When an ordered monolayer of the carboxylic acid C7H6O2 (R-COOH → RCOO* + ½ H2, R = phenyl) on Al(111) (clean surface) (4.84 molecules/nm², 2 per cell) is calculated with rev-vdW-DF2 (remark: this kind of calculation missed its lab check; such changes were mostly too negative; a thicker slab binds a little more weakly), the work function change upon coating is -1.66 eV.